Computed values

LAK on r2SCAN geometries gives an O atom (bonded to 1 In and 2 Ga; 3.74 Å from the defect) at interstitial H (charge +1; as a hydroxyl; nearest metals Ga at 2.3 Å, Zn at 2.6 Å, In at 2.8 Å, In at 2.9 Å and In at 3.0 Å) in InGaZnO₄ in the amorphous state (remark: such values missed their lab check; a learned potential made the glass; includes a lasting rearrangement of the glass) a ¹⁷O NMR quadrupolar coupling parameter C_Q of 5.07 MHz.